Crystal  Space group  System  Functional  Result
hexagonal AlN (aluminum nitride)  P6_3mc  substitutional C on the Al site at a pure-edge threading dislocation (b = a), Burgers vector 1/3⟨11-20⟩, line along [0001], glide plane (1-100), core structure: 4 ring, one defect per 10.0 Å of line  DFT-r2SCAN  shortest bond length of C at the dislocation core in the +1 charge state 1.31 Å; Löwdin charge on C at the dislocation core in charge state +1 0.44 e; core-centre distance of the minimum-energy site, charge +1 2.6 Å; excess Voronoi cell volume in the defect-free core at its preferred segregation site (charge state +1) -0.8 %
cubic GaSb (gallium antimonide)  F-43m  Sb-site C at the 30° Ga-core Shockley partial, Burgers vector 1/6⟨112⟩, line along ⟨110⟩, glide plane (111), core structure: glide set, with its core atoms paired along the line, one defect per 17.3 Å of line  DFT-r2SCAN  nearest-neighbor distance of C in bulk, q = -1 2.07 Å; Löwdin atomic charge on C in the bulk (q = -1) -0.71 e